Computed values

Crystal & Space group & Theory & Remark & Mixing energy relative to TaMoN$_{2}$ and TaWN$_{2}$ in the P$\bar{6}$ structure [meV per atom] \\
\hline
Ta$_{3}$MoW$_{2}$N$_{6}$ & P3, No. 143 & PBE & doubtful: it includes the strain energy of another functional's geometry & -4.165 \\